Calculated properties

ZnBeSi2N4 in I-4, O at the N position (O(N)), at the chemical potential limit most favorable to the defect by r2SCAN with HSE06 band edges (remark: further charges may be stable) → defect formation energy at mid-gap 0.69 eV
Ba2ZrTiO6 in Fm-3m, Eu at the Ba position (Eu(Ba)), at the chemical potential limit most favorable to the defect by r2SCAN with HSE06 band edges → defect formation energy at mid-gap 0.45 eV
Sb2S3 in C2/m, Mn on Sb's site, site 4i at 0.13 0 0.49, in the growth that favours it most by r2SCAN+rVV10 with HSE06 band edges (remark: further charges may be stable) → defect formation energy at mid-gap 0.71 eV
Ca3AsN in Pnma, Eu on Ca's site, site 4c at 0.01 0.25 0.04, in the growth that favours it most by r2SCAN with HSE06 band edges → defect formation energy at mid-gap 0.24 eV
MgGe2O5 in P-1, antisite Ge on the Mg sublattice (Ge(Mg)), at the chemical potential limit most favorable to the defect by r2SCAN with HSE06 band edges (remark: further charges may be stable) → defect formation energy at mid-gap 0.13 eV
double perovskite Ba2CaTeO6, La at the Ba position (La(Ba)), at the chemical potential limit most favorable to the defect by r2SCAN with HSE06 band edges (remark: further charges may be stable) → defect formation energy at mid-gap 0.55 eV
HfSnSi2O7 in C2, Si on Hf's site, in the growth that favours it most by r2SCAN with HSE06 band edges → defect formation energy at mid-gap 2.53 eV
alpha-aluminum oxide in R-3c, Hf at the Al position (Hf(Al)), at the chemical potential limit most favorable to the defect by r2SCAN with HSE06 band edges → defect formation energy at mid-gap 1.20 eV
CdSnF6 in R-3, Al at the Sn position (Al(Sn)), at the chemical potential limit most favorable to the defect by r2SCAN with HSE06 band edges (remark: further charges may be stable) → defect formation energy at mid-gap 1.01 eV
calcium orthogermanate in Pnma, Sb at the Ge position (Sb(Ge)), at the chemical potential limit most favorable to the defect by r2SCAN with HSE06 band edges → defect formation energy at mid-gap 0.59 eV
Ba3HfF10 in Cmcm, native Ba interstitial (Ba(i)), at the chemical potential limit most favorable to the defect by r2SCAN with HSE06 band edges (remark: further charges may be stable) → defect formation energy at mid-gap 0.72 eV
ZnInAlO4 in Cmcm, Gd at the In position (Gd(In)), at the chemical potential limit most favorable to the defect by r2SCAN with HSE06 band edges → defect formation energy at mid-gap 0.45 eV
CdGaAsS in R3m, Gd at the Cd position (Gd(Cd)), at the chemical potential limit most favorable to the defect by r2SCAN with HSE06 band edges (remark: further charges may be stable) → defect formation energy at mid-gap 1.38 eV
SnGeO4 in Cmmm, Al on Sn's site, in the growth that favours it most by r2SCAN with HSE06 band edges (remark: further charges may be stable) → defect formation energy at mid-gap 0.98 eV
Mg2GaPN4 in Pmn2_1, antisite Mg on the Ga sublattice (Mg(Ga)), at the chemical potential limit most favorable to the defect by r2SCAN with HSE06 band edges (remark: further charges may be stable) → defect formation energy at mid-gap 0.10 eV
ordered Hf0.5Zr0.5O2 in Cmmm, W at the Zr position (W(Zr)), at the chemical potential limit most favorable to the defect by r2SCAN with HSE06 band edges (remark: further charges may be stable) → defect formation energy at mid-gap -0.59 eV